[PBE] Cl3 I3 Rb2 Sn2 (No. 47), at 1 GPa: largest Rb–ligand distance in the first coordination shell = 4.912 angstrom, volumetric strain = -4.793 %
[PBE] K3 Rb1 Se1 Te4 (No. 44), ε_biax = -1.5% in the (001) plane (remark: doubtful): largest Rb–ligand distance in the first coordination shell = 3.779 angstrom
[PBE] Ni1 Rb2 Te2 (No. 71), +2% uniaxial deformation along [010]: largest Rb–ligand distance in the first coordination shell = 4.747 angstrom, mean lateral strain ε_lat = -0.416 %
[PBE] Rb2S3 (Cmc21), +1% biaxial strain in the (100) plane: largest Rb–ligand distance in the first coordination shell = 3.888 angstrom, strain component in the direction normal to (100) = -0.670 %
[PBEsol] Cu2 K1 O4 Rb1 (No. 38), ε_biax = -0.8% in the (001) plane: largest Rb–ligand distance in the first coordination shell = 2.863 angstrom, strain component in the direction normal to (001) = 0.618 %
[PBEsol] Rb2CuCl4 (Cmce): largest Rb–ligand distance in the first coordination shell = 3.503 angstrom
[r2SCAN] stage-1 RbC₈, +1.2% uniaxial deformation along [010]: largest Rb–ligand distance in the first coordination shell = 3.183 angstrom, mean lateral strain ε_lat = -0.137 %
[PBEsol] As4 Cd2 K1 Rb1 Y2 (No. 8), ε_biax = +3% in the (001) plane: largest Rb–ligand distance in the first coordination shell = 4.383 angstrom, strain component in the direction normal to (001) = -2.346 %